Simulation summary

Compound; Method; Remark; Result
a-SiO₀.₈N₀.₈/4H-SiC gate stack; r2SCAN with hybrid band edges; "a learned potential made the glass; this method failed a lab check: barrier for electrons"; electron barrier 2.36 eV
trigonal TiSe₂(0001) contact on cubic ZnSe(100); r2SCAN+rVV10 with HSE06 band edges; this method failed a lab check: a barrier's change between two metals on one substrate; "electron barrier 2.17 eV; hole barrier 0.171 eV"
GdFeO3-type SrRuO₃(100) contact on γ-Mg₂GeO₄(110); r2SCAN+rVV10 with HSE06 band edges; this method failed a lab check: a barrier's change between two metals on one substrate; "electron barrier 2.06 eV; hole barrier 3.19 eV"
hexagonal Ho(10-10) contact on hexagonal AlN(11-20), fit 4; r2SCAN+rVV10 with HSE06 band edges; "this method failed a lab check: a barrier's change between two metals on one substrate; 4f levels left out"; "electron barrier 2.33 eV; hole barrier 3.32 eV"
monolayer GaS on TiN(100); r2SCAN+rVV10 with HSE06 band edges; this method failed a lab check: a barrier's change between two contacts, against spectra; "electron barrier 0.254 eV; hole barrier 3.02 eV"
Pm-3m TiIr3(110) on P63mc AlN(11-20); r2SCAN+rVV10 with HSE06 band edges; this method failed a lab check: a barrier's change between two metals on one substrate; "electron barrier 3.03 eV; hole barrier 2.61 eV"
face-centered cubic Au(100) contact on zircon-type HfSiO₄(110); r2SCAN+rVV10 with HSE06 band edges; this method failed a lab check: a barrier's change between two metals on one substrate; "electron barrier 2.39 eV; hole barrier 4.90 eV"
tetragonal Cr₅B₃(101) contact on orthorhombic Na₂PtO₂(010); r2SCAN+rVV10 with HSE06 band edges; this method failed a lab check: a barrier's change between two metals on one substrate; "electron barrier 1.73 eV; hole barrier 1.46 eV"